Within r2SCAN+rVV10, ThMnPO in P4/nmm, tetragonal is found to have a V/N of 16.1 Å³ per atom.